First-principles data

splitting of surface-bound Ta(CH<sub>3</sub>OH)(CH<sub>3</sub>O)<sub>4</sub>(NH<sub>2</sub>) into surface-bound Ta(CH<sub>3</sub>O)<sub>4</sub>(NH<sub>2</sub>) and CH<sub>3</sub>OH on the nitrogen-terminated (10-11) face of the epsilon phase of TaN by harmonic transition-state theory on RPBE//rev-vdW-DF2 (remark: a bond is so stretched that an adsorbate may be little more than its pieces) -> common logarithm of the rate constant of the back reaction in s⁻¹ per site, at 300 °C and unit coverages -0.7
reaction Hf(N(CH3)2)2Cp(NH)* → Hf(N(CH3)2)2(Cp)* + NH* on Hf/N-terminated HfN(100) by harmonic transition-state theory on r²SCAN+rVV10//rev-vdW-DF2 (remark: the same calculation in rev-vdW-DF2 missed its lab check on barriers; the barrier may be far too high, as the path may not begin at the reactant's lowest pose; only an estimate, as no saddle converged) -> log10 of the forward rate constant in s⁻¹ at 200 °C -6.8, log10 of the forward rate constant in s⁻¹ at 300 °C -3.3, log10 of the forward rate constant in s⁻¹ at 400 °C -0.8, common logarithm of the rate constant of the back reaction in s⁻¹ per site, at 300 °C and unit coverages 8.5
bare HfO<sub>2</sub>(-111) (monoclinic), reaction ZnEt2 → ZnEt* + Et* (dissociative adsorption), simulation box cross-sectional area: 1.31 nm2 by r²SCAN+rVV10 (remark: so low a frequency is only rough) -> TS imaginary frequency (lower bound) 93 cm-1
clean Rh(111), ordered monolayer of the alcohol C12H26O (R-OH → RO* + ½ H2, R = dodecyl) by rev-vdW-DF2 (remark: this kind of calculation missed its lab check) -> energetically most favorable coverage on a per-molecule basis (out of 4.02, 4.6 and 5.36) 4.02 molecules/nm²
α-cristobalite SiO<sub>2</sub>(101) slab with 4.9 single Si–OH groups per square nanometer of surface, reaction O-BBr2* + H2O → O-BBr(OH)* + HBr (co-reactant's ligand exchange; following O-H* + BBr3 → O-BBr2* + HBr; the grafted B is bonded to one O of the surface), simulation box cross-sectional area: 1.63 nm2 by r²SCAN+rVV10 (remark: charges from the smooth valence density) -> AIM charge of the reacting B atom in the transition structure 2.13 e, AIM charge of the reacting Br atom in the transition structure -0.60 e
bare α-Al2O3(0001), Cl atom (bonded to Al of the surface; one of 2 alike) of reacted WOCl4 (split into Cl2OW (on Al and O) and 2 × Cl (on Al)), coverage 0.73 per nm² by r²SCAN ΔSCF on r²SCAN+rVV10 geometries (remark: its lab check passed, but had no case like this; other products may be lower) -> binding energy E<sub>b</sub> of the chlorine 2p3/2 level with respect to the vacuum level of the surface without adsorbates (calibrated to one measured line) 202.98 eV
the gas-phase oxidative addition CuCl + GeH4 → CuH(GeH3)Cl by PW6B95-D3(BJ)//ωB97X-D3(BJ) (remark: the same calculation in ωB97M-V missed its lab check on transition metals' reaction enthalpies; a species has a lower, rearranged form; a species is a high-lying triplet, not what would really form) -> enthalpy change of the reaction at 298 K 170.2 kJ mol⁻¹
Cl-covered Ru(10-10) at a coverage of 2.2 Cl atoms/nm², starting from the clean surface, reaction HCl(g) → Cl(surface) + 1/2 H2(g), periodic surface cell, 0.92 nm² in area by r²SCAN+rVV10 (remark: this method missed its lab check; its electronic state is in doubt; r2SCAN+rVV10's magnetism here may be an artefact) -> mean energy of reaction for building up this coverage from zero -1.87 eV
amorphous multicomponent oxide with In, Ga and Zn cations in a mole ratio of 4:1:1, Ga atom (bonded to 4 O; 3.34 Å from the defect) at interstitial H (charge -1; as H on metal; nearest metals Ga at 1.6 Å, In at 2.8 Å, In at 3.1 Å, In at 3.3 Å and Ga at 3.3 Å) by DFT-r2SCAN (remark: not checked against measurements; a learned potential made the glass; usually not the lowest form at this charge; without the cell's charged background, about 0.2 eV higher per unit of positive charge; with the core hole its sign may differ) -> ΔE<sub>B</sub>(Ga 1s, initial state) with respect to the pristine-film Ga average -0.16 eV, initial-state Ga 1s core-level binding energy shift relative to the same atom in the defect-free structure -0.24 eV
bare Ge(111), with adatoms and rest atoms (2×2), etch step ClF3(g) → ClF (near the surface, with no covalent bond to it) + 2 F (each on 1 Ge) (ClF3 breaking its Cl-F bond), simulation box with 1.66 nm² in-plane area by r²SCAN+rVV10 -> change Δp in the outward component of the cell's electric dipole moment from the starting surface to the final state with products adsorbed -0.52 e Å
amorphous multicomponent oxide with In, Ga and Zn cations in a mole ratio of 5:1:6, O atom (bonded to 2 In and 1 Zn at 1.91 to 2.12 Å), melt-quench model no. 7, without defects by r²SCAN with semicore states (remark: such values missed their lab check; a learned potential made the glass) -> oxygen-17 quadrupolar coupling C_Q 5.31 MHz
activated complex in the gas-phase protolytic reaction between Ti(CH<sub>3</sub>)(NH<sub>2</sub>)Cl<sub>2</sub> and NH<sub>3</sub> that yields Ti(CH<sub>3</sub>)(NH<sub>2</sub>)<sub>2</sub>Cl and HCl, singlet reaction channel by ωB97X-D3(BJ) -> r_Ti–Cl (breaking bond) 3.53 Å, Mayer bond order of the breaking Ti–Cl bond 0.11, r_H–N (breaking bond) 1.40 Å, Mayer bond order of the breaking H–N bond 0.31, length of the forming Ti–N bond 1.98 Å, BO_Mayer(Ti–N) of the forming bond 0.83
non-crystalline Ga-Zn oxide of metal composition Ga:Zn = 1:5, O atom (bonded to 1 Ga and 2 Zn; 2.79 Å from the defect) at an O vacancy (charge 0; the missing O was bonded to 2 Ga and 1 Zn; nearest metals Ga at 1.6 Å, Ga at 1.8 Å, Zn at 2.5 Å, Zn at 3.0 Å and Zn at 3.4 Å) by HSE06 on r²SCAN geometries (remark: such values missed their lab check; a learned potential made the glass) -> oxygen-17 quadrupolar coupling C_Q 5.14 MHz
atomic C adsorbed on Ni-terminated δ-Ni2Si(100) (axes b < a < c) precovered with 13.4 Si per nm², 1.05 nm² cell by RPBE//rev-vdW-DF2 (remark: the same calculation in rev-vdW-DF2 missed its lab check on clean surfaces) -> formation energy referenced to gas-phase CH<sub>4</sub> and H<sub>2</sub> 2.24 eV, change in adsorption energy relative to the clean surface (positive = weaker binding) -0.57 eV
unsupported (101) nanosheet comprising 6 cationic layers of t-Hf<sub>0.5</sub>Zr<sub>0.5</sub>O<sub>2</sub> (P42/nmc), indexed on a 3.6 × 3.6 × 5.2 Å cell, Hf and Zr in alternate planes, 1×2 cell, bare, doped with 2 La for Hf and 1 O vacancy per 90 Å² cell, dopants in the outermost cation layer at the face with the lower vacuum level before doping by PBEsol on r²SCAN+rVV10 geometries (remark: the same calculation in r2SCAN+rVV10 missed its lab check; the doped film is only metastable with the dopants in the middle) -> energy of segregation from the slab's innermost layers (negative when energetically favourable) -1.519 eV per La
diamond cubic Si [Fd-3m], Al on Si's site next to Se on Si's site, net spin 0 μB at charge +1 and 1 μB at charge 0 by DD-r²SCAN (remark: such values missed their lab check) -> photon energy of vertical emission on electron capture at charge +1, if radiative 0.24 eV, vertical absorption energy for exciting an electron from the defect at charge 0 to the conduction band 0.35 eV, vertical photoluminescence energy for hole capture at charge 0 0.80 eV, vertical absorption energy for exciting a valence band electron to the defect at charge +1 0.90 eV